Calculations on the band of the O-H stretch of OH bonded to Si and Zr (one mode per cell) at the reacting site after the step Zr-O-H* + Hf(NMe2)4 → Zr-O-Hf(NMe2)3* + HNMe2 (earlier: ZrCl4 binds at O-H and loses Cl as HCl, then H2O replaces the grafted group's Cl with OH, releasing HCl (three times)) on α-cristobalite SiO2(101) surface with 4.9 single silanol groups per nm² (lateral cell size 1.6 nm²) with r²SCAN+rVV10 (remark: not checked against measurements; the product may have lower forms) yield an absolute IR intensity A per cell (E-field perpendicular to the surface) of 11 km/mol.
With PBEsol, we obtain for the band of the rock of GeH3 bonded to Si (mixed with the motion of the slab's own bonds; 4 modes per cell) at the reacting site after the step Ge2H6(g) → GeH3* + GeH3* (at two top atoms that face each other across a trough (bare Si and bare Si)) on otherwise H-covered Si(110) (1.3 nm² cell) (remark: not checked against measurements; the product may have lower forms; less sure, as it couples to atoms that were held) an absolute IR intensity A per cell (E-field perpendicular to the surface) of 1.3 km/mol.
With PBEsol, we obtain for the band of the scissor of NH2 bonded to Si (5 modes per cell) at the reacting site before the step Mo(CO)6 → Mo(CO)5* + CO on β-Si3N4(0001) with surface densities of 6.0 nm⁻² for NH2 and 6.0 nm⁻² for NH (lateral cell size 1.5 nm²) (remark: not checked against measurements; rough, from few k-points) an in-plane IR intensity per cell (x + y) of 43 km/mol.
Calculations on the band of the antisymmetric Si-C stretch of CH3 bonded to Si (mixed with the rock of CH3 bonded to Si; 2 modes per cell) at the reacting site after the step SiMe3(NMe2) → SiMe3* + NMe2* on bare α-Al2O3(0001) (1.4 nm² cell) with rev-vdW-DF2 (remark: not checked against measurements; other bonds also changed, which the equation doesn't show; the product may have lower forms) yield an absolute IR intensity A per cell (E-field perpendicular to the surface) of 32 km/mol.
Calculations on the band of the symmetric Ru-Si stretch of SiH bonded to three Ru (one mode per cell) at the reacting site before the step SiH2* → SiH* + H* (earlier: SiH4 dissociates at its bond to H, then the fragment gives H to the face) on bare Ru(0001) (1.0 nm² cell) with PBEsol (remark: not checked against measurements; one H had left the Si atom beforehand, which the equation doesn't show) yield an absolute IR intensity A per cell (E-field perpendicular to the surface) of 2.8 km/mol.